First-principles data

Formula, Symmetry, System, Method, Remark, Result, measured
lanthanum yttrium oxide (LaYO3), #164, "substitutional barium on the yttrium site, Ba doping level: 16.7%", LDA, -, net spin moment of the cell 1 μB; largest spin moment on one atom 0.119 μB, -
wurtzite Si0.5Ge0.5, -, "neutral silicon-on-germanium antisite, 48-atom host supercell, Ge-rich regime", PET-OMat-S (machine-learned potential), -, defect formation energy -0.10 eV, -
TaNb5O15, P1, -, MACE-MPA-0 (machine-learned potential), -, bulk modulus 85 GPa, -
Cs2Zn2B2AsP3O16, #1, -, MACE-MPA-0 (machine-learned potential), -, transverse speed of sound in a polycrystal 2.098 km/s; elastic Debye temperature 277.0 K, -
PbHgTe2, #160, "isolated sheet, 1 layer thick", SCAN, -, electron affinity 4.86 eV, -
α-quartz SiO2, P3221, "Ga substituting for Si, 1 in 9", PBEsol, -, net spin moment of the cell 1 μB; largest spin moment on one atom 0.175 μB, -
Cd3Mg3SSe5, #156, -, PBE, -, lattice constant a 4.290 Å; lattice constant c 20.84 Å, -
Na3SbSeS3, #160, "substitutional tin on the antimony site, 1 out of 4", r²SCAN, -, lattice constant a 10.04 Å; lattice constant c 6.538 Å; mean distance from the doped site to its 4 nearest neighbours 2.430 Å; change in volume per atom -0.981 %, -
MgGaN(100) slab, #129, t_film = 6.3 Å, PBEsol, -, mean distance to the nearest neighbour 1.912 Å; distance between the film's outermost nuclei 5.268 Å; shortest distance between two atoms 1.803 Å, -
β-Si3N4, P63/m, "O substituting for N (site 2 of 2), 12.5% O", r²SCAN, -, calculated widest gap near the Fermi level 4.105 eV; calculated gap between filled and empty levels 0.000 eV, undoped Si3N4 (amorphous): band gap = 5.0 eV (approximate value)
Sc4SSe3Te2, -, "substitutional arsenic on the tellurium site in a sheet, 1 out of 4", PBE, -, lattice constant a 3.809 Å; lattice constant b 6.771 Å; height between the outermost atoms 6.798 Å; mean distance from the doped site to its 3 nearest neighbours 2.639 Å; change in area per atom -2.676 %, -
InScZnO4(11-20) slab, #160, t_film = 5.1 Å, PW91, doubtful: it includes the strain energy of another functional's geometry, surface energy 1.18 J/m², -